Simulation summary

| Formula | Space group | Functional | Result |
|---|---|---|---|
| S6 Si1 Zn4 | No. 9 | r²SCAN | energy offset between the first and second valence bands 0.03 eV |
| Ba3 O9 Sc1 Sn2 | No. 164 | r²SCAN | elastic tensor component C11 251 GPa; elastic tensor component C12 90.2 GPa; elastic tensor component C13 95.0 GPa; elastic tensor component C33 254 GPa; elastic tensor component C44 87.2 GPa; elastic tensor component C14 -5.9 GPa |